Simulation summary

[HSE] Sc2InGaO6 [R3], neutral Ga-on-In antisite, 40-atom cell: calculated largest eigenvalue gap in the neighborhood of the Fermi level = 4.589 eV, calculated energy gap between occupied and unoccupied states = 4.589 eV
[WC] yttrium aluminum silicide YAl2Si2 [P-3m1, #164]: calculated band-gap energy = 0.00 eV [lab value: band gap 0 eV (CaAl2Si2 type, a metal, no gap)]